RPBE//rev-vdW-DF2 gives splitting of chemisorbed Mo(CH3) into a molybdenum adatom and adsorbed CH3 on Mo(321) (remark: no saddle, as the path falls straight to the products) a barrier along the proposed path, relative to the adsorbed reactant of 0.04 eV.